Calculated properties

At the HSE06 on r2SCAN geometries level, an O atom (bonded to 1 In, 1 Ga and 1 Zn; 2.60 Å from the defect) at an O vacancy holding two H (charge 0; as two H on metals; the missing O was bonded to 2 In and 1 Ga; nearest metals Ga at 1.7 Å, In at 2.0 Å, In at 2.4 Å, Ga at 3.3 Å and Zn at 3.8 Å) in amorphous InGaZnO4 of low density (4.75 g/cm³) (remark: such values missed their lab check; a learned potential made the glass) shows an electric quadrupole coupling constant C_Q of the O-17 nucleus of 4.10 MHz.
At the HSE06-D3(BJ)//r2SCAN+rVV10 with a CCSD(T) cluster correction level, the etch step (*O)3Si(CH3) + H2O(g) → (*O)2Si(CH3)(OH) + *OH (H2O breaking the Si-O back bond) on a-SiO2 surface at a coverage of 4.1 Si-CH3 nm⁻² (Si center with bond distances of 1.61, 1.64 and 1.66 Å to O and 1.84 Å to C before reaction, 1.66 Å bond cleaved, 1.45 nm² simulation cell) (remark: not checked against measurements; may include the release of crowding strain; one patch of a glass that a learned potential made; one site of one small amorphous model) shows an energy of the product state with respect to the non-interacting reactants of -1.01 eV.